DFT results

one N atom on free-standing monolayer h-BN with a four-atom hole (one N and its three neighbours) whose 6 rim atoms are replaced by O, at its landing site by RPBE-D3(0) on r2SCAN+rVV10 geometries → total spin moment M$_s$ 3 Bohr magnetons
the reactant complex of the gas-phase protolysis WCl5 + CH3C(O)OH → W(CH3C(O)O)Cl4 + HCl, doublet by ωB97X-D3(BJ) → r(H–Cl) for the bond made in the reaction 2.02 Å, H-Cl Mayer bond order (bond formed by the reaction) 0.17
Ti-site co-substituted CaTiO$_3$ perovskite (1 Mg + 2 Nb, 8-f.u. cell), relaxed to zero stress, lowest-energy configuration sampled, SG P1 by HSE06 on r2SCAN+rVV10 geometries (remark: not checked against measurements) → calculated band gap 3.86 eV
a shorted capacitor of polar (Pca21) HfO2 (001) between Ti-ended TiN(111) electrodes, 8 cation planes thick, rock-salt TiN strained to fit the film, abrupt single-domain model, polarization counted from cubic fluorite, with 1/2 F added for each outermost cation at its top interface, polarized toward the top interface, planes counted from the interface that the polarization points away from by r2SCAN+rVV10 (remark: not checked against measurements) → plane-resolved DOS at E = E$_F$ in cation plane no. 7 0.015 per eV per cation, plane-resolved DOS at E = E$_F$ in cation plane no. 8 0.19 per eV per cation
alpha-Al$_2$O$_3$, Ca$_{Al}$-C$_{Al}$ pair, charge +1, spin 1/2, about C1 symmetry, nucleus: Al with 6 O at 1.83 to 1.97 Å, 1.83 Å from the atom with the most spin by HSE (remark: a lower, rearranged state exists; the isotropic part lacks core polarization) → a$_{iso}$(²⁷Al) -26.4 MHz, ²⁷Al anisotropic hyperfine constant b (A∥ = a + 2b) 0.90 MHz
Bi at the coincidence interface of Cu(111) with N-terminated wurtzite AlN(000-1), substituting for Cu 1.5 Å from the interface plane, one solute atom per 0.72 nm², matched at 13:9 surface cells, rotated by 13.9°, AlN strained by -2.2% and -2.2% by r²SCAN (remark: not checked against measurements; an idealized interface, with no sites tried inside the AlN; the cell's two interfaces act on each other across the thin layer; may depend strongly on the coverage; the solute relaxes over 1 Å off that site) → energy of the segregated solute minus that of the solute on a substitutional site in bulk Cu -1.77 eV
InGaZnO$_4$ (amorphous, surface OH: 6.9 nm⁻²), band of the antisymmetric deformation of CH3 bonded to C (2 modes per cell) at the reacting site before the step O-H* + O-ZnEt* → (O)2Zn* + C2H6 (earlier: ZnEt2 binds at O-H and loses Et as C2H6), 1.2 nm² per periodic cell by rev-vdW-DF2 (remark: not checked against measurements; one small patch, and a learned potential made the glass) → per-cell infrared absorption intensity for light polarized normal to the surface 1.2 km/mol
diamond cubic Si in Fd-3m, Na$_{i}$-Au$_{Si}$ pair, q = -2 by r²SCAN (remark: such values missed their lab check; one k-point can split like atoms by about 0.3 eV; the frozen core may make Si's shifts 10 to 20% too large) → initial-state Si 2p core-level shift (CLS) in binding energy vs. pristine bulk, mean over 3 atoms 2.3 Å from the defect centre -1.12 eV, initial-state Si 2p core-level shift (CLS) in binding energy vs. pristine bulk, mean over 3 atoms 3.2 Å from the defect centre -0.42 eV, initial-state ΔE$_B$(Si 2p), defective minus perfect crystal, for a single atom 3.6 Å from the defect centre (lower signed value of 2 site types there) -1.27 eV, mean Si 2p BE shift vs. defect-free bulk in the initial-state approximation (3 atoms 3.6 Å from the defect centre, higher-valued of 2 groups at this distance) -0.32 eV, initial-state Si 2p core-level shift (CLS) in binding energy vs. pristine bulk, mean over 2 atoms 4.0 Å from the defect centre -0.67 eV, initial-state Si 2p core-level shift (CLS) in binding energy vs. pristine bulk, mean over 3 atoms 4.8 Å from the defect centre -0.73 eV
4H-SiC (11-20), clean, surface C atom (bonded to 3 Si, and to Si of the adsorbate; 0.1 Å above the adsorbate-free surface's top heavy atom) beside reacted SiMe3(NMe2) (split into C4H12NSi (on C and Si) and CH3 (on Si)), areal coverage of 0.93 per square nanometer by HSE06 ΔSCF on r2SCAN+rVV10 geometries (remark: its lab check passed, but had no case like this; other products may be lower) → binding energy E$_b$ of the carbon 1s level with respect to the vacuum level of the surface without adsorbates (calibrated to one measured line) 288.70 eV, C 1s core-level shift with respect to the substrate line 0.80 eV
SnF$_4$(001), reaction Sn* + 4 F* + 2 CH3OH(g) → Sn vacancy + SnF2(OCH3)2(g) + 2 HF(g) at a top Sn atom (originally bonded to 6 F), 1.65 nm² slab cell by RPBE//r2SCAN+rVV10 (remark: r2SCAN+rVV10 missed its lab check on which materials etch) → energy change of the overall reaction per etched atom 2.04 eV
monoclinic HfO$_2$ in P2$_1$/c, Lu$_{Hf}$-F$_{O}$ pair, charge +1, spin 1/2, on the O site with 3 Hf at a mean 2.08 Å, about C1 symmetry, nucleus: Hf with 7 O at 2.06 to 2.18 Å, 2.13 Å from the atom with the most spin by PBEsol on HSE06 geometries → spin density integrated over the atom's Voronoi cell -0.012 electrons
RuSi in Pm-3m, Br trapped at a vacancy of Si by r²SCAN (remark: not checked against measurements; the small cell strains the interstitial, raising its energy) → log₁₀ c$_v$ for 50% Br trapping at 100 °C (c$_v$ in vacancies per host atom) -78.2, log₁₀ c$_v$ for 50% Br trapping at 400 °C (c$_v$ in vacancies per host atom) -43.2, log₁₀ c$_v$ for 50% Br trapping at 800 °C (c$_v$ in vacancies per host atom) -26.8